CeCdAsO in P4/nmm by r2SCAN meta-GGA -> mean Bader charge on cerium atoms 2.01 e, mean Bader charge on cadmium atoms 0.42 e, mean Bader charge on arsenic atoms -1.09 e, mean Bader charge on oxygen atoms -1.34 e
MoGdO4F in P21/c by r2SCAN meta-GGA -> mean Bader charge on gadolinium atoms 2.31 e, mean Bader charge on molybdenum atoms 2.77 e, mean Bader charge on oxygen atoms -1.07 e, mean Bader charge on fluorine atoms -0.79 e
Ga16Co3La4 in P4/mmm by r2SCAN meta-GGA -> mean Bader charge on lanthanum atoms 1.28 e, mean Bader charge on cobalt atoms -0.47 e, mean Bader charge on gallium atoms -0.23 e
Ho4Co3Ga16 in P4/mmm by r2SCAN meta-GGA -> mean Bader charge on holmium atoms 1.43 e, mean Bader charge on cobalt atoms -0.54 e, mean Bader charge on gallium atoms -0.26 e